First-principles data

Formula  Case  Method  Remark  Result
reaction Ni(acac)2(g) + Si2H6(g) → NiSi2(s) + 3 C2H2(g) + 4 CO(g) + 7 H2(g)  acac: acetylacetonate  optB88-vdW//rev-vdW-DF2  this method missed its lab check, putting depositions too far uphill  reaction energy from total electronic energies 11.78 eV; reaction free energy at 200 °C with each gas at 1 bar 2.32 eV; reaction free energy at 300 °C with each gas at 1 bar 0.66 eV; reaction free energy at 400 °C with each gas at 1 bar -1.00 eV
(0001) plane of graphite  one impact of a neutral 48 eV Ar atom, incident along the normal, aimed at a point 0.1 Å from the highest C atom, on a line that passes 0.10 Å from C at the top and 1.36 Å from C at the top, slab at 0 K, at the moment of the greatest force on the projectile  r2SCAN molecular dynamics  one trajectory, not a mean  net force on the projectile 51.1 eV/Å; internuclear distance between the projectile and the closest C atom 1.27 Å; projectile depth d below the host's uppermost atom (d < 0 above it) -0.98 Å; E_kin of the projectile 18.37 eV
monoclinic hafnium oxide  Ta at an interstitial site (Ta_i), spin-polarized, total moment 1 μB at charge state +2 and 0 μB at charge state +1  DD-r2SCAN  such values missed their lab check  vertical emission energy for recombination of a conduction band electron with the defect in charge state +2 1.13 eV; vertical defect-to-conduction-band transition energy, initial charge +1 2.69 eV
amorphous TiO2 with 4.1 OH per nm²  reaction Ru(tmm)(CO)3 → Ru(tmm)(CO)2* + CO (Ru(tmm)(CO)3 = tricarbonyl(trimethylenemethane)ruthenium) at a full inhibitor layer of butanethiol (bound by BuSH + OH* → C4H9S* + H2O; 2.7 per nm²), 1.46 nm² cell  r2SCAN+rVV10  not checked against measurements; one patch of a glass that a learned potential made  transition-state energy referenced to the reactants at infinite separation 1.26 eV; activation barrier from the adsorbed state 2.02 eV; change in transition-state energy on inhibition, inhibited minus uninhibited, most favourable site on each surface 0.28 eV; reaction energy from the separated reactants to the adsorbed products 1.01 eV; reaction energy between isolated reactants and isolated products 1.02 eV